DFT results

ωB97M-V//ωB97X-D3(BJ) run on gaseous ZnH, name: zinc monohydride finished: Zn 4s share of the extra electron's orbital in the relaxed anion = 42 %, H 1s share of the extra electron's orbital in the relaxed anion = 38 %, share of the extra electron's orbital in the relaxed anion that lies outside the free atoms' occupied shells = 20 %, root-mean-square radius of the extra electron's orbital in the relaxed anion = 2.2 Å
HSE06 on r2SCAN+rVV10 geometries run on polar orthorhombic (Pca21) HfO2 with Mg on 3.12% of the cation sites and compensating vacancies on 1.56% of the O sites, (111) film at -2% biaxial strain, one quasi-random Hf31MgO63 cell, lowest unconstrained path found for polarization reversal in 32 formula units (remark: not checked against measurements) finished: switching barrier = 28.3 meV per formula unit
r²SCAN run on an O vacancy near the interface of orthorhombic Hf0.5Zr0.5O2(100) on amorphous Al2O3, 0.0 Å into the amorphous Al2O3 from interface 1, at a site bonded to 2 Al + 1 Hf + 1 Zr (remark: one site in one model; one charge is only metastable; the glass itself may hold the carrier; the same calculation in HSE06 missed its lab check) finished: transition level above valence band of orthorhombic Hf0.5Zr0.5O2 (0/-1) = 4.50 eV
HSE06 (relaxed in HSE06) run on one extra H2O molecule (intact or dissociated into two OH groups) in amorphous In-Ga-Zn-O (In:Ga:Zn = 2:1:3), mean over sites beside voids, Fermi level at the conduction band minimum, against water vapour (remark: a learned potential made the glass; not checked against measurements, and a related check on crystals missed; without dispersion) finished: formation energy (charge 0, as two hydroxyls) = -0.95 eV, formation energy (charge 0, as a whole molecule) = -0.16 eV
HSE06-D3(BJ)//r2SCAN+rVV10 run on Si0.5Ge0.5(100)-2×1 with one H saturating the dangling bond of each dimer atom, etch step (*Ge)Si(OH)3 + H2O(g) → *GeH + Si(OH)4(g) (H2O breaking the last Si-Ge back bond; once the site has reacted with 2 H2O), at the Si that starts bonded to O at 1.63, O at 1.64, O at 1.64 and Ge at 2.39 Å, whose 2.39 Å bond breaks, 1.22 nm² cell (remark: r2SCAN+rVV10 missed its lab check on barriers; one random arrangement of the alloy) finished: activation barrier (from the adsorbed state) = 1.22 eV, transition-state energy (relative to the separated reactants) = 0.79 eV
r2SCAN molecular dynamics run on dimerized Si(100) (2×1) with a single Cl chemisorbed on every dimer atom, recoil ejection of SiCl from the surface, kick along the outward normal to the group SiCl as a whole, which has 3 Si-Si bonds to the surface and whose Si lies 1.94 Å below the highest atom, 1.18 nm² cell at 0 K (remark: this method missed its lab check on differences between elements' cohesive energies; the threshold for a recoil of one of its atoms alone could be quite different) finished: threshold recoil energy = 9.28 eV, ratio of the threshold recoil energy to the frozen-atom removal energy = 1.49
harmonic transition-state theory on rev-vdW-DF2 run on cleavage of one Br atom from adsorbed HfNBr to form HfN* and Br* on the Hf/N termination of HfN(100) (remark: this method missed its lab check on barriers; the program warned about an electronic state) finished: log10 of the forward rate constant in s⁻¹ (200 °C) = 6.8, log10 of the forward rate constant in s⁻¹ (300 °C) = 7.8, log10 of the forward rate constant in s⁻¹ (400 °C) = 8.5, log10 of the backward rate constant in s⁻¹ (300 °C, per site at unit coverages) = 10.7
ωB97M-V//r2SCAN+rVV10 run on GaMe3 adsorbed on bare amorphous InGaZnO4, coverage 0.86 per nm², reacted: split into GaC2H6 (on O) and CH3 (on Ga), 1 Ga-C bond opened (remark: not checked against measurements; one small patch, and a learned potential made the glass; other products may be lower) finished: reactive adsorption energy from the gas (negative if exothermic) = -2.75 eV
rev-vdW-DF2 run on Se on Pt's site in free-standing monolayer 1T-PtSe2 finished: most stable charge with Fermi level in mid gap = 0.00 e
r²SCAN run on interstitial O2 molecule in a-InZnO with In:Zn = 1:2, charge 0, as a triplet O2 molecule, with O bonded to In at 2.62 Å, and O bonded to no metal (remark: a learned potential made the glass) finished: O-O bond length = 1.217 Å, highest harmonic wavenumber of the defect's atoms, with the host held = 1486 cm-1, mean Bader charge of that O = -0.08 e
r²SCAN run on amorphous indium-zinc oxide (1:3 In:Zn), O atom (of a hydroxyl; neighbours Zn at 2.12 Å (which has 5 O), Zn at 2.14 Å (4 O), In at 2.25 Å (5 O); H at 0.972 Å; 0.97 Å from the defect) at an O vacancy holding two H (charge +2; as one H on metal and a hydroxyl; the missing O was bonded to 1 In and 3 Zn; nearest metals Zn at 2.0 Å, Zn at 2.3 Å, Zn at 2.4 Å, In at 2.4 Å and Zn at 3.2 Å) (remark: such values missed their lab check; a learned potential made the glass) finished: quadrupole coupling C_Q of ¹⁷O = -5.47 MHz, field-gradient asymmetry η = 0.79
r²SCAN run on O vacancy close to the interface of polar 4H-SiC surfaces with nitrided SiO2, 0.4 Å into the amorphous SiO2 from interface 1, the Si face, (0001), of 4H-SiC against nitrided SiO2, total charge 0, reaction: Si-Si + H2O → Si-OH + H-Si (remark: one path at one site in one model; may include a change elsewhere in the stack; an end point may not be fully relaxed; not checked against measurements) finished: energy of the initial state relative to the neutral site alone and H2O in the gas = -0.22 eV, energy of the transition state relative to the neutral site alone and H2O in the gas = 0.76 eV, energy of the final state relative to the neutral site alone and H2O in the gas = -1.18 eV
a collision-limit estimate on ωB97M(2)//PBE0-D3(BJ) run on gas-phase reaction Si(NMe2)3(NC4H8) → Si(NMe2)3 + NC4H8, NC4H8: pyrrolidino (remark: not checked against measurements) finished: log10 of an upper bound on the high-pressure rate constant in s⁻¹ (200 °C) = -24.9, log10 of an upper bound on the high-pressure rate constant in s⁻¹ (300 °C) = -16.9, log10 of an upper bound on the high-pressure rate constant in s⁻¹ (400 °C) = -11.3
PBE0-D3(BJ)//ωB97X-D3(BJ) run on gas-phase ion-pair formation e⁻ + MoCl2(PMe3)2 → MoCl2(PMe3)⁻ + PMe3⁺ + e⁻ (remark: not checked against measurements; a ground state's spin is unsure) finished: thermochemical threshold energy at 0 K = 8.31 eV
HISS run on interstitial O in amorphous In-Ga-Zn oxide (In:Ga:Zn = 4:1:1), at a site where it rests at charge 0 as a peroxide ion, with O bonded to In at 2.32 Å, In at 2.35 Å, Zn at 2.49 Å, and O bonded to In at 2.24 Å, In at 2.27 Å, In at 2.62 Å, Fermi level at the conduction band minimum, against ½O2 (remark: a learned potential made the glass; not checked against measurements, and a related check on crystals missed; a single hole may be bound too weakly; one site in one model; includes a lasting rearrangement of the glass) finished: formation energy (charge -1) = -0.08 eV
HSE06 on r2SCAN geometries run on a-In–Ga–Zn–O with cation ratio In:Ga:Zn = 1:2:1, H atom (neighbours Zn at 1.70 Å (which has 4 O); nearest O at 2.33 and 2.47 Å) with the most spin in its sphere at interstitial H (charge 0; as H on metal; nearest metals Zn at 1.7 Å, Ga at 2.5 Å, Ga at 2.8 Å, Ga at 2.9 Å and In at 2.9 Å) (remark: a learned potential made the glass; this form is never the stable one in HSE06) finished: net s spin on the atom (in its PAW sphere) = 0.285 electrons
LC-ωPBE-D3(BJ)/SMD//B3LYP-D4 run on hydrolysis of the Si–O bond in Si(OH)3-OHf(OH)3 (hafnium silicate cluster model) by water in aqueous solution, 3 further explicit waters, in pure water, associative path (remark: this method missed its lab check; the change with temperature is unreliable; the metal has fewer neighbors than in many solids, so may react far more easily than its film; the metal may hold too few waters; forms with a further bridge, which can be much lower, were left out) finished: log10 of the Eyring rate per bond in s⁻¹ (80 °C, in pure water) = 2.0, log10 of the Eyring rate per bond in s⁻¹ (160 °C, in pure water) = 3.8
transition-state theory on r2SCAN+rVV10 run on FSG (SiOF) with 7 at.% F (modeled as Si36F8O68), reaction Si-F + HCl → Si-Cl + HF of one molecule with one Si-F bond, at one 1.57 Å bond picked as typical, with the attacked Si bonded to 1 F and 3 O, and the leaving F to 1 Si (remark: not checked against measurements; the glass is a bond-switching model; no tunnelling or back reaction) finished: log10 of the prefactor in s⁻¹ (including the zero-point term, 25 °C) = 11.9, log10 of the rate constant in s⁻¹ (once the molecule is beside the bond, 400 °C) = -3.3, log10 of the rate per bond in s⁻¹ (in equilibrium with the gas at 1 bar, 400 °C) = -6.1, log10 of the prefactor in s⁻¹ (including the zero-point term, 400 °C) = 11.3, log10 of the rate constant in s⁻¹ (once the molecule is beside the bond, 900 °C) = 2.7, log10 of the rate per bond in s⁻¹ (in equilibrium with the gas at 1 bar, 900 °C) = -1.1
ωB97M-V/SMD//B3LYP-D4 with no outer waters run on aqueous-phase [SnF3(OH)2(H2O)]−, octahedral, singlet finished: intrinsic atomic orbital charge on Sn = 2.06 e, mean intrinsic atomic orbital charge per F ligand = -0.70 e, mean intrinsic atomic orbital charge per hydroxide ligand = -0.57 e, intrinsic atomic orbital charge on the water ligand = 0.17 e, intrinsic atomic orbital charge on the most positive H = 0.441 e
r²SCAN run on β-Ga2O3, Cl_O, in its lowest form at each charge (remark: not checked against measurements) finished: lowest principal value of the elastic dipole (positive if it expands the crystal) (charge +1, Fermi level at the valence band top) = 8.5 eV, middle principal value of the elastic dipole (positive if it expands the crystal) (charge +1, Fermi level at the valence band top) = 11.0 eV, highest principal value of the elastic dipole (positive if it expands the crystal) (charge +1, Fermi level at the valence band top) = 14.8 eV
LAK ΔSCF on r2SCAN geometries run on a-In–Ga–Zn–O with cation ratio In:Ga:Zn = 1:3:6, random atom, defect-free (remark: not checked against measurements; a learned potential made the glass) finished: core-level O 1s binding-energy shift (relative to its element's mean in the defect-free film, highest of 32 sites) = 0.82 eV, scatter (1σ) of the core-level O 1s binding-energy shift (over 32 sites) = 0.43 eV, core-level O 1s binding-energy shift (relative to its element's mean in the defect-free film, mean over the 4 sites where it's bonded to 2 Ga and 1 Zn) = 0.38 eV, core-level O 1s binding-energy shift (relative to its element's mean in the defect-free film, mean over the 3 sites where it's bonded to 1 Ga and 2 Zn) = -0.16 eV, core-level O 1s binding-energy shift (relative to its element's mean in the defect-free film, mean over the 5 sites where it's bonded to 1 Ga and 3 Zn) = 0.05 eV, core-level O 1s binding-energy shift (relative to its element's mean in the defect-free film, mean over the 6 sites where it's bonded to 1 In, 1 Ga and 2 Zn) = 0.03 eV
rev-vdW-DF2 run on ZnMe2 adsorbed on bare W(110), coverage 0.88 per nm², reacted: split into ZnCH3 (on W) and CH3 (on W), 1 Zn-C bond opened (remark: the same calculation in r2SCAN+rVV10 missed its lab check; other products may be lower) finished: reactive adsorption energy from the gas (negative if exothermic) = -2.36 eV
r²SCAN run on a-In–Ga–Zn–O with cation ratio In:Ga:Zn = 1:3:2, Zn atom (bonded to 4 O; 2.50 Å from the defect) at interstitial H (charge -1; as a hydroxyl; nearest metals Ga at 2.4 Å, Zn at 2.5 Å, Zn at 2.5 Å, Zn at 2.7 Å and Ga at 2.7 Å) (remark: such values missed their lab check; a learned potential made the glass; metals trap two of the electrons, and in HSE06 such forms are almost never as stable as charge +1; includes a lasting rearrangement of the glass) finished: quadrupole coupling C_Q of ⁶⁷Zn = -18.2 MHz, field-gradient asymmetry η = 0.60
ωB97M(2)//PBE0-D3(BJ) run on gas-phase reaction Si(CH3)3(N(C(CH3)(NCH3))(CH3)) → HMe-amd + Si(CH2)(CH3)2, HMe-amd: N,N'-dimethylacetamidine (remark: not checked against measurements) finished: reaction enthalpy at 298 K = 266.0 kJ/mol
HISS run on beta-Si3N4, Se_N, on the N site with 3 Si neighbours at a mean 1.73 Å, net spin 0 μB at charge +1 and 1 μB at charge 0, in a metastable form at charge +1 (remark: one charge is never the lowest (negative U); from an extrapolated curve; such values missed their lab check) finished: relaxation energy (charge 0, from the geometry of charge +1) = 2.21 eV
rev-vdW-DF2 run on adsorbate-free anatase TiO2(101), ordered monolayer of the thiol C18H38S (R-SH → RS* + H*, R = octadecyl, H* on a surface anion) (remark: this kind of calculation missed its lab check; at one density or more, not every molecule is bonded to the surface; at one density or more, protons moved, so the layer isn't quite the equation's product) finished: packing density with the lowest energy per molecule (out of 2.58, 3.45 and 5.17) = 2.58 molecules/nm²
B3LYP-D4/C-PCM run on sixth transition state in the aqueous cleavage of the Si-N bond of Si(NH2)2F-NHSiH3 (a cluster model of silicon nitride) by HF, 6 further explicit waters, etchant at 1 mol/L, associative path; at this point: H transfer finished: Si-N distance (bond to the leaving group) = 2.002 Å, magnitude of the imaginary frequency = 951 cm-1
r²SCAN run on InN (#186), S on N's site at the I1 stacking fault on (0001), charge +1 (remark: not checked against measurements) finished: segregation energy (on the site nearest the fault plane, negative if bound, from the side of the polar fault on which the guest's energy is lower) = 0.014 eV, segregation energy (on the lowest site near the fault, negative if bound, from the side of the polar fault on which the guest's energy is lower) = -0.029 eV
r²SCAN run on a-In–Ga–Zn–O with cation ratio In:Ga:Zn = 1:1:4, Zn atom (bonded to 4 O; 2.32 Å from the defect) at interstitial H (charge +1; as a hydroxyl; nearest metals Zn at 2.3 Å, Zn at 2.4 Å, Zn at 2.4 Å, Zn at 2.6 Å and Zn at 2.7 Å) (remark: not checked against measurements; a learned potential made the glass; includes a lasting rearrangement of the glass; without the cell's charged background, about 0.2 eV higher per unit of positive charge; with the core hole its sign may differ) finished: initial-state Zn 1s binding-energy shift (relative to its element's mean in the defect-free film) = -0.09 eV, initial-state Zn 1s binding-energy shift (relative to the same atom without the defect) = 0.08 eV
HSE06 run on wurtzite GaN with Mg on 2.08% of the cation sites and O on 2.08% of the anion sites, stress-free, one quasi-random Ga47MgN47O cell, single domain (remark: not checked against measurements) finished: piezoelectric constant e33 = 0.79 C/m², piezoelectric constant e31 = -0.43 C/m², piezoelectric constant e15 = -0.30 C/m², piezoelectric constant e31,f of a clamped film = -0.62 C/m²
transition-state theory on r2SCAN+rVV10 run on phosphosilicate glass with one P to eight Si (modelled as Si32P4O74), reaction P-O + HCl → P-Cl + H-O of one molecule with one P-O bond, at one 1.56 Å bond picked as typical, with the attacked P bonded to 4 O, and the leaving O to 1 P and 1 Si at an angle of 144° to the bond (remark: not checked against measurements; the glass is a bond-switching model; other bonds change too; the highest of 2 saddles; rough, as the saddle's unstable mode wasn't resolved; a higher saddle may lie on the way; no tunnelling or back reaction) finished: log10 of the prefactor in s⁻¹ (including the zero-point term, 900 °C) = 11.2
rev-vdW-DF2 run on CH2CH* -> CH2C* + H* on RhSi(011) with the MnP structure, Si-terminated, in the b < a < c setting (remark: this method missed its lab check) finished: activation barrier from the adsorbed reactant = 1.25 eV